formula, space group, system, theory, remark, triple donor level (3+/2+) above Ev [eV], triple donor level (3+/2+) below Ec [eV], double donor level (2+/1+) above Ev [eV], double donor level (2+/1+) below Ec [eV], donor level (1+/0) above Ev [eV], donor level (1+/0) below Ec [eV]
GaAl7N8, Cm, "Mo on Ga's site, an ordered alloy", DFT-HSE06, less sure for a partly filled d or f shell; the host's gap may be too narrow, 0.96, 4.27, 1.56, 3.67, 3.74, 1.49